DFT results

At the PBE0-D3(BJ)/SMD//B3LYP-D4 level, the aqueous reaction SiF2(NHSiH3)2 + H3PO4 → SiH3(NH2) + SiF2(NHSiH3)(OP(O)(OH)2) (undissociated molecules at 1 mol/L in pure water, no explicit solvent) (remark: checked against only a few measurements) shows a Gibbs energy of reaction at 25 °C of -15.4 kJ/mol. At the PBE0-D3(BJ)/SMD//B3LYP-D4 level, the aqueous reaction NH3 + Si(OH)3(OSi(OH)3) → Si(OH)3(NH2) + Si(OH)4 (undissociated molecules at 1 mol/L in pure water, no explicit solvent) (remark: checked against only a few measurements) shows a Gibbs energy of reaction at 25 °C of 42.4 kJ/mol. According to PBE0-D3(BJ)/SMD//B3LYP-D4, the aqueous reaction Si(OH)2(OSiH3)(CH=CH2) + H2O → Si(OH)3(CH=CH2) + SiH3(OH) (undissociated molecules at 1 mol/L in pure water, no explicit solvent) (remark: checked against only a few measurements) has a Gibbs energy of reaction at 25 °C of 5.9 kJ/mol. At the LC-ωPBE-D3(BJ)/SMD//B3LYP-D4 level, the reaction HCl + Ti(OH)₂(OOH)(NHTi(OH)₃) → TiCl(OH)₂(OOH) + Ti(OH)₃(NH₂) in aqueous solution (undissociated species, c = 1 mol/L, pure H2O as implicit solvent only) (remark: checked against only a few measurements) shows a Gibbs energy of reaction at 25 °C of -78.3 kJ/mol. According to LC-ωPBE-D3(BJ)/SMD//B3LYP-D4, the aqueous reaction H3PO4 + Si(OH)3(N(SiH3)2) → Si(OH)3(OP(O)(OH)2) + SiH3(NHSiH3) (undissociated molecules at 1 mol/L in pure water, no explicit solvent) (remark: checked against only a few measurements) has a Gibbs energy of reaction at 25 °C of -28.7 kJ/mol. At the ωB97M-V/SMD//B3LYP-D4 level, the aqueous reaction HF + SiH(OH)(PH2)(SiH3) → SiF(OH)(PH2)(SiH3) + H2 (undissociated molecules at 1 mol/L in pure water, no explicit solvent) (remark: checked against only a few measurements; the continuum hydrates HF too weakly) shows a Gibbs energy of reaction at 25 °C of -114.3 kJ/mol and an electronic energy of reaction of -110.0 kJ/mol. According to PBE0-D3(BJ)/SMD//B3LYP-D4, the aqueous reaction HOOCCOOH + Zn(OH)(OSn(OH)3)(H2O)2 → Sn(OH)3(OC(O)(C(O)(OH))) + Zn(OH)2(H2O)2 (undissociated species, c = 1 mol/L, pure H2O as implicit solvent only) (remark: checked against only a few measurements) has a Gibbs energy of reaction at 25 °C of -0.8 kJ/mol. At the ωB97M-V/SMD//B3LYP-D4 level, HF + GeH₂(OH)(GeH₃) → H₂O + GeH₂F(GeH₃) (in water) (undissociated species, c = 1 mol/L, pure H2O as implicit solvent only) (remark: checked against only a few measurements; the continuum hydrates HF too weakly) shows a Gibbs energy of reaction at 25 °C of -34.3 kJ/mol and an electronic energy of reaction of -41.4 kJ/mol.